Computed values

According to B3LYP-D4/C-PCM with 12 explicit outer waters, [WO3(C2H4O2)(H2O)]2− in water (octahedral, singlet, ligand bound by 2 alcohol O; ligand, in any protonation state: ethylene glycol) has an average of the W–O(alcohol) bond lengths of 2.065 Å, a mean bond length ⟨W–O_oxo⟩ of 1.798 Å, a mean W–O(aqua) distance of 2.396 Å, a number of hydrogen bonds donated to outer-sphere water molecules of 2 and a hydrogen-bond number NHB (donor: outer waters, acceptor: solute) of 8.
At the DFT-r2SCAN level, a Ga atom (bonded to 5 O; 3.64 Å from the defect) at an O vacancy holding one H (charge -1; as H on metal; the missing O was bonded to 1 In, 2 Ga and 1 Zn; nearest metals Zn at 1.9 Å, Ga at 1.9 Å, In at 2.5 Å, Ga at 2.9 Å and Ga at 3.1 Å) in amorphous InGaZnO4 (remark: such values missed their lab check; a learned potential made the glass; it may ionize in a larger cell; metals trap two of the electrons, and in HSE06 such forms are almost never as stable as charge +1; includes a lasting rearrangement of the glass) shows a gallium-71 quadrupolar coupling C_Q of -6.2 MHz and a quadrupolar asymmetry parameter ηQ of 0.41.